Computed values

Compound	Theory	Remark	Result
MoSi2N4 on SnSb2Te4	r²SCAN+rVV10 with HSE06 band edges	this method failed a lab check: barrier for holes	VBO (bottom layer relative to the top layer) 1.01 eV
tetragonal Sn (101)/cubic Rb2Te (111) interface	r²SCAN+rVV10 with HSE06 band edges	this method failed a lab check: a barrier's change between two metals on one substrate	n-type SBH 1.06 eV; p-type SBH 1.46 eV
cubic NdZn (110)/tetragonal AgInS2 (101) junction	r²SCAN+rVV10	this method failed a lab check: work of separation	ideal work of separation 1.96 J/m^2
Fm-3m Cu(110) on Pmc21 AlGaN2(100) [wurtzite (11-20)], fit 3	r²SCAN+rVV10 with HSE06 band edges	this method failed a lab check: a barrier's change between two metals on one substrate	n-type SBH 2.06 eV; p-type SBH 2.33 eV